Computed values

Task: estimate the r²SCAN+rVV10 result for a single Ru adatom on the Cu(100) surface.
Answer: distance to the nearest Cu atom (at the easiest hop's saddle) 2.35 Å, height above the clean surface's outermost atom (at the easiest hop's saddle) 1.79 Å, Bader charge (at the easiest hop's saddle) 0.07 e and magnitude of its Hirshfeld spin moment (at the easiest hop's saddle) 2.60 μB